First-principles data

[PET-OMat-S (machine-learned potential)] NaLiS2 (P3m1): lowest ω_opt(Γ) (< 0 if imaginary) = -49.62 1/cm
[DFT (PBE)] LaBaAlTiO6 (F-43m): lowest ω_opt(Γ) (< 0 if imaginary) = -114.4 1/cm
[DFT (PBE)] In₅P₂As₃ (Imm2), +2% biaxial strain in (010), no Poisson relaxation: lowest ω_opt(Γ) (< 0 if imaginary) = 45.31 1/cm
[DFT (PBE)] SiO2 (P6222): lowest ω_opt(Γ) (< 0 if imaginary) = -56.95 1/cm
[DFT (PBEsol)] C11b Hf₂Cu, under uniaxial strain of -1.2% in the [001] direction: lowest ω_opt(Γ) (< 0 if imaginary) = 127.0 1/cm
[MACE-MPA-0 (machine-learned potential)] Ge₂Sb₂Se₂Te₃ (Cm): lowest ω_opt(Γ) (< 0 if imaginary) = -95.19 1/cm
[SevenNet-l3i5 (machine-learned potential)] MnRu₂NiAl₄ (Cmmm): lowest ω_opt(Γ) (< 0 if imaginary) = 92.05 1/cm
[MACE-MPA-0 (machine-learned potential)] SnPbTi₂O₆ (P4mm): lowest ω_opt(Γ) (< 0 if imaginary) = 70.50 1/cm
[MACE-MPA-0 (machine-learned potential)] SrRuS₃ (Imma) (remark: doubtful: it relaxed to a cell whose proportions differ from the given one's by over 8%): lowest ω_opt(Γ) (< 0 if imaginary) = -119.5 1/cm
[DFT (PBEsol)] AlInN₂ (Cmmm): lowest ω_opt(Γ) (< 0 if imaginary) = -127.8 1/cm, average electronic part of the relative permittivity = 7.373, n∞ (orientational average) = 2.715
[PET-OMat-S (machine-learned potential)] Co₄InAlB₄ (Cmmm): lowest ω_opt(Γ) (< 0 if imaginary) = 103.2 1/cm
[DFT (PBEsol)] AlLuO₃ (P3m1): lowest ω_opt(Γ) (< 0 if imaginary) = 128.0 1/cm, average electronic part of the relative permittivity = 3.906, n∞ (orientational average) = 1.976, birefringence (ne − no) = -0.079; vs observed: AlLuO3 (Pnma): refractive index 1.94 (298 K, Ce-activated)
[DFT (PBEsol)] YSc₂N₃ (P-3m1): lowest ω_opt(Γ) (< 0 if imaginary) = 152.2 1/cm
[PET-OMat-S (machine-learned potential)] Sr2Zr2Se3Te3 (Amm2): lowest ω_opt(Γ) (< 0 if imaginary) = -47.56 1/cm
[SevenNet-l3i5 (machine-learned potential)] Na₂Ge₂Cl₃Br₃ (P-4m2): lowest ω_opt(Γ) (< 0 if imaginary) = -155.7 1/cm
[r2SCAN+D3(BJ)] Sc₂InGaO₆ (R3), under uniaxial strain of +3% in the [1-100] direction: lowest ω_opt(Γ) (< 0 if imaginary) = 152.3 1/cm, average electronic part of the relative permittivity = 4.340, n∞ (orientational average) = 2.083
[DFT (PBEsol)] Ga₂AlAs₃ (Imm2): lowest ω_opt(Γ) (< 0 if imaginary) = 74.10 1/cm
[r2SCAN meta-GGA] Lu2Si2O7 (C2/m): lowest ω_opt(Γ) (< 0 if imaginary) = 90.85 1/cm
[SevenNet-0 (machine-learned potential)] WCr2B3 (Cmcm): lowest ω_opt(Γ) (< 0 if imaginary) = 88.25 1/cm
[PET-MAD-S 1.6 (machine-learned potential)] Ga5AlAs6 (R3): lowest ω_opt(Γ) (< 0 if imaginary) = 65.33 1/cm
[r2SCAN meta-GGA] MnBi (manganese bismuthide) (P6₃/mmc): lowest ω_opt(Γ) (< 0 if imaginary) = 74.68 1/cm
[MACE-MPA-0 (machine-learned potential)] calcite-type indium(III) borate: lowest ω_opt(Γ) (< 0 if imaginary) = 146.9 1/cm
[DFT (PBEsol)] Na₂CoGaO₄ (C2/m), under uniaxial strain of +2.4% in the [010] direction: lowest ω_opt(Γ) (< 0 if imaginary) = 173.4 1/cm
[rev-vdW-DF2] AlN (aluminium nitride), 2D sheet, biaxial strain ε∥ = -1.6%: lowest ω_opt(Γ) (< 0 if imaginary) = 406.1 1/cm
[DFT (PBE)] InAl₂P₂N (P3m1): lowest ω_opt(Γ) (< 0 if imaginary) = 61.55 1/cm
[PET-OMat-S (machine-learned potential)] La₃MnBr₃ (Pm-3m) (remark: not the ground state): lowest ω_opt(Γ) (< 0 if imaginary) = 28.04 1/cm
[PET-OMAD-S (machine-learned potential)] NbMoN₂ (R-3m) (remark: doubtful: it relaxed to a cell whose proportions differ from the given one's by over 8%): lowest ω_opt(Γ) (< 0 if imaginary) = -246.3 1/cm
[PET-OMAD-S (machine-learned potential)] ScN (P63mc), on the lattice of InN: lowest ω_opt(Γ) (< 0 if imaginary) = 180.2 1/cm
[MACE-MPA-0 (machine-learned potential)] CdAl₂SnO₆ (P-6m2): lowest ω_opt(Γ) (< 0 if imaginary) = -272.0 1/cm
[MACE-MPA-0 (machine-learned potential)] Au₂GeP₂ (Cmcm), with the lattice vectors of Au₂PbP₂: lowest ω_opt(Γ) (< 0 if imaginary) = -59.43 1/cm
[DFT (PBE)] Ca₂ZrHfO₆ (P4mm): lowest ω_opt(Γ) (< 0 if imaginary) = 40.11 1/cm, average electronic part of the relative permittivity = 4.197, n∞ (orientational average) = 2.049, birefringence (ne − no) = -0.040
[DFT (PBEsol)] Cd₂SeS (P-4m2), (001) plane strained biaxially by -0.75%: lowest ω_opt(Γ) (< 0 if imaginary) = 47.63 1/cm